First-principles data

a free-standing (111) film of 5 cation layers cut from monoclinic (P21/c) ZrO2, with 1 NH3 taken up on each face per 49 Å² cell by r2SCAN on r2SCAN+rVV10 geometries (remark: not checked against measurements) -> surface energy σ (mean of both faces, relative to the crystal and free NH3 at 0 K) 0.89 J/m2, energy with respect to the bulk monoclinic (P21/c) phase and isolated NH₃ at 0 K 275.2 meV per cation, adsorption energy per NH₃ relative to the bare film (negative if favorable) -1.382 eV
gaseous BHEt2, name: diethylborane by r2SCAN-D4//ωB97X-D3(BJ) -> adiabatic IP 9.16 eV
5-layer stack of BN in Ab Ba Ac Cb Bc stacking, atomic planes listed from the bottom, A/B/C for anions and a/b/c for cations by rev-vdW-DF2 with spin-orbit coupling (remark: not checked against measurements) -> VBM relative to the vacuum level above (at 0.95 of the way from Γ to K) -5.756 eV, layer-projected weight of the valence band maximum (VBM) on layer 1 from the bottom 63 %, layer-projected weight of the valence band maximum (VBM) on layer 2 from the bottom 37 %, layer-projected weight of the valence band maximum (VBM) on layer 3 from the bottom 1 %, layer-projected weight of the valence band maximum (VBM) on layer 4 from the bottom 0.00 %, layer-projected weight of the valence band maximum (VBM) on layer 5 from the bottom 0.00 %
low-density a-InGaZnO₄ model with ρ = 5.53 g·cm⁻³, O atom (neighbours Ga at 1.80 Å (which has 4 O), Zn at 1.94 Å (4 O), In at 2.22 Å (6 O); 2.55 Å from the defect) at an O vacancy holding two H (charge +1; as two H on metals; the missing O was bonded to 2 In, 1 Ga and 1 Zn; nearest metals Ga at 1.7 Å, Zn at 2.0 Å, In at 2.6 Å, In at 2.9 Å and Ga at 3.1 Å) by r2SCAN (remark: a learned potential made the glass; the structure isn't a minimum in HSE06; this form is never the stable one in HSE06) -> s-channel spin population in the atom's projector augmented-wave sphere 0.002 electrons, atomic p spin population (PAW sphere) 0.040 electrons
Co solute at the Σ3 (111)[11̄0] STGB in fcc Cu, one impurity atom per 0.66 nm² by PBEsol (remark: only its sign in r2SCAN was checked against measurements) -> solute-induced change in the work of separation per solute atom in the Rice-Wang model, lowest-energy site on either fracture surface (negative = embrittling) 0.04 eV
amorphous Ga-Zn-O with Ga:Zn = 1:5, Zn atom (neighbours O at 1.91, 1.98 and 2.00 Å; nearest metal Zn at 2.84 Å; 2.47 Å from the defect) at an O vacancy (charge +1; the missing O was bonded to 4 Zn; nearest metals Zn at 1.8 Å, Zn at 2.1 Å, Zn at 2.3 Å, Zn at 2.5 Å and Zn at 3.4 Å) by r2SCAN (remark: a learned potential made the glass; this form is never the stable one in HSE06) -> s-channel spin population in the atom's projector augmented-wave sphere 0.016 electrons, atomic p spin population (PAW sphere) 0.021 electrons, d spin density integrated over the atom's PAW sphere 0.014 electrons
SiH₂(GeH₃)-H + H2O (aqueous Si-H cleavage, SiGe cluster model), adduct-free direct route in pure H₂O, 3 explicit waters in addition to the reactants by PBE0-D3(BJ)/SMD//B3LYP-D4 (remark: this method missed its lab check) -> G(reactant complex) − G(separated reactants) at 25 °C 21.5 kJ mol⁻¹, Gibbs energy of activation Δ‡G from separated reactants (silicon–oxygen bond formation, silicon–hydrogen bond cleavage and 4 hydrogen transfers, T = 25 °C) 120.0 kJ mol⁻¹, ΔG of the product complex vs. separated reactants (25 °C) -28.6 kJ mol⁻¹
oxygen interstitial defect in amorphous In-Ga-Zn oxide of metal composition In:Ga:Zn = 2:1:1, q = -1, d(O–In) = 2.25, 2.26, 2.36 Å by r2SCAN (remark: a learned potential made the glass; a lower form of another sort isn't counted) -> atoms-in-molecules (AIM) charge on that oxygen atom -0.94 e